Simulation summary

When a (0 1 0) slab of Ga3AlP2As2 [Cm, monoclinic] (film 5.9 angstroms in thickness) is calculated with RPBE, the ionization potential (IP) is 5.12 eV.
We ran GGA-PBEsol on a neutral Hf monovacancy in HfZrTiN3 [P3m1, trigonal] (supercell size: 24 atoms, reference: pure elements) and found that its formation enthalpy is 3.26 eV.
We ran GGA-PBE on a (1 1 1) slab of B32 LiZn (film 10.5 angstroms in thickness) and found that its computed band gap E_g is 0.00 eV.
When a (0 1 0) slab of CdV2O6 [C2/m, monoclinic] (film 3.6 angstroms in thickness) is calculated with r²SCAN, the ionization potential (IP) is 7.62 eV.
When a (1 1 0) slab of Cu (film 8.8 angstroms in thickness) is calculated with WC (remark: doubtful), the near-Fermi-level density of states (DOS, window half-width ≈ 0.2 eV) is 0.315 states/eV per atom.
When In at the Ge position in GeSi2N4 [Cc, monoclinic] (1 in every 4 substituted) is calculated with SCAN (remark: doubtful: it includes the strain energy of another functional's geometry), the energy of substitution is 2.62 eV.
We ran WC on the (001) surface of Co [Fm-3m] (6.9 Å film) and found that its net magnetic moment μ is 1.70 Bohr magnetons per atom.
We ran GGA-PBEsol on a neutral Sr monovacancy in SrHfNi2Sb2 [R3m, rhombohedral] (supercell size: 24 atoms) and found that its near-Fermi-level density of states (DOS, window half-width ≈ 0.4 eV) is 0.258 states/eV per atom.
We ran GGA-PBE on Na2LaLuO4 [I-4m2] and found that its average high-frequency dielectric constant is 3.764, its isotropically averaged refractive index n(λ → ∞) is 1.940 and its signed birefringence (n_ε − n_ω) is 0.033.
We ran LDA on a (1 0 1) slab of Co2B [I4/mcm, tetragonal] (film 6.4 angstroms in thickness) and found that its net magnetic moment μ is 0.64 Bohr magnetons per atom.
We ran vdW-DF-cx on PbCrO4 [Cmmm] and found that its net magnetic moment μ is 0.33 Bohr magnetons per atom.
We ran MACE-MPA-0 (machine-learned potential) on MnCoSb4 [P2/m, monoclinic] (remark: without LO-TO splitting) and found that its maximum zone-center phonon frequency (no LO-TO splitting) is 249 cm⁻¹.